Computed values

We ran GGA-PBEsol on WMo2Si6 (C222) and found that its ΔHf is -0.51 eV per atom. We ran rev-vdW-DF2 on 3R-NbS2 (R3m) and found that its ΔHf is -1.21 eV per atom. In experiments on NbS2 (phase not stated), the formation enthalpy is -1.23 eV/atom (298.15 K).